DFT results

* PdSe5Y6 in C2/m: r²SCAN (remark: metallic, and in good metals electrons carry most of the heat) Pugh's ductility index (B/G) 1.66, longitudinal elastic wave velocity (v_l) 4.69 km s⁻¹, shear wave velocity 2.71 km s⁻¹, average elastic wave velocity v_m 3.01 km s⁻¹, T_D 310 K, theoretical minimum κ_L 0.67 W/(m K)
* Fe3MnTe4 in Cm: r²SCAN incompressibility 27 GPa
* F4SnZn in P-1: r²SCAN calculated minimum vertical gap between the valence and conduction bands 3.52 eV, bandgap calculated with spin–orbit coupling (SOC) 3.50 eV
* Hf5MnRu4 in P4/mmm: r²SCAN V/N 17 Å^3/atom
* C4H10AuO2PSe2 in Iba2: r²SCAN+rVV10 hull distance 108 meV per atom, E_coh per atom 4.01 eV per atom, density ρ 3.38 g/cm^3, ΔE_f with SOC -0.373 eV per atom
* KPmTe4 in P4/nbm: r²SCAN+rVV10 shifted to the HSE06 gap static index of refraction (electronic only) 3.03, electronic dielectric constant 9.16, optical constant n at 589 nm 4.14, optical birefringence (λ → ∞) 0.860, optical birefringence at 589 nm 2.065, threshold energy for direct absorption of 1 per micrometer 1.87 eV
* Ni3Rh3Zr2 in Pmmm: r²SCAN V/N 14 Å^3/atom
* Ba2Ga5Sn3 in P-4m2: r²SCAN Fermi-level DOS projected onto Ba 5d orbitals (per eV per Ba atom) 0.24, Fermi-level DOS projected onto Ga 4s orbitals (per eV per Ga atom) 0.071, Fermi-level DOS projected onto Ga 4p orbitals (per eV per Ga atom) 0.23, Fermi-level DOS projected onto Sn 5s orbitals (per eV per Sn atom) 0.063, Fermi-level DOS projected onto Sn 5p orbitals (per eV per Sn atom) 0.22
* TiVW2 in F-43m: r²SCAN N(E_F) including spin-orbit coupling 0.76 per eV per atom, cohesion energy calculated with SO coupling 6.15 eV per atom
* LaNa3Pu2Se6 in C2/m: r²SCAN+rVV10 magnetic polarization J 0.36 T
* C18H16O3 in P2_1: r²SCAN+rVV10 ΔH_f -0.1 eV per atom
* Ca3AgAl3Si2 in P-62m: r²SCAN spectral position of the reflectivity minimum 700 nm, reflectance at the dip minimum 49 %
* Ca3Pd2Pt in Cmmm: r²SCAN shear elastic modulus 24.2 GPa, Young's modulus 64.8 GPa, Poisson's ratio 0.34, density ρ 6.88 g/cm^3, hydrostatic bulk modulus 66.8 GPa, elastic anisotropy (universal index) 0.44
* F8Mg3Rb2 in C2/m: r²SCAN mean atoms-in-molecules (AIM) basin volume for Rb 26.1 Å3, mean atoms-in-molecules (AIM) basin volume for Mg 4.6 Å3, mean atoms-in-molecules (AIM) basin volume for F 16.3 Å3
* Sc4Pt2Ag in R-3m: r²SCAN stiffness matrix element C11 147 GPa, stiffness matrix element C12 102 GPa, stiffness matrix element C13 82.1 GPa, stiffness matrix element C33 158 GPa, stiffness matrix element C44 39.4 GPa, stiffness matrix element C14 -1.5 GPa
* C14H14MnN2O5S2 in C2/c: r²SCAN+rVV10 θ_CW 0.18 K
* Ca7N9V3 in P2_1/m: r²SCAN vanadium 3d occupation number per atom 3.3, VBM-referenced center of mass of the occupied V 3d partial DOS -3.77 eV, nitrogen 2p occupation number per atom 4.5, VBM-referenced center of mass of the occupied N 2p partial DOS -3.54 eV
* Cu5Y2Zn5 in Pmmm: r²SCAN unscreened plasma energy of the conduction electrons 5.56 eV, smallest eigenvalue of the unscreened plasma frequency tensor 5.11 eV, lowest plasmon energy 12.71 eV, −ε′/ε″ (633 nm) 1.6, solar-weighted absorptance of an optically thick sample 29 %, visible light transmission (VLT) through a 10 nm film 49 %
* Ba3In9Bi2 in Immm: r²SCAN bandwidth of hyperbolic dispersion 0.00 eV, interband ε_2 averaged over 800–2500 nm 38
* Hf2N3Ti in Immm: r²SCAN incompressibility 261 GPa
* Ag5Al2 in C2/c: r²SCAN (remark: metallic, and in good metals electrons carry most of the heat) Pugh's ductility index (B/G) 3.33, longitudinal elastic wave velocity (v_l) 4.22 km s⁻¹, shear wave velocity 1.96 km s⁻¹, average elastic wave velocity v_m 2.20 km s⁻¹, T_D 257 K, theoretical minimum κ_L 0.70 W/(m K)
* Cl15MnZr6 in Im-3m: r²SCAN+rVV10 average Mn Bader charge -1.80 e, average Zr Bader charge 1.98 e, average Cl Bader charge -0.67 e
* YMnPt6 in P4/mmm: r²SCAN Fermi-level DOS projected onto Y 4d orbitals (per eV per Y atom) 0.30, Fermi-level DOS projected onto Mn 3d orbitals (per eV per Mn atom) 0.26, Fermi-level DOS projected onto Pt 5d orbitals (per eV per Pt atom) 0.87
* shandite Co3InS2Sn: r²SCAN Fermi-level DOS projected onto Co 3d orbitals (per eV per Co atom) 0.27, Fermi-level DOS projected onto In 5s orbitals (per eV per In atom) 0.006, Fermi-level DOS projected onto In 5p orbitals (per eV per In atom) 0.032, Fermi-level DOS projected onto Sn 5s orbitals (per eV per Sn atom) 0.016, Fermi-level DOS projected onto Sn 5p orbitals (per eV per Sn atom) 0.018, Fermi-level DOS projected onto S 3p orbitals (per eV per S atom) 0.030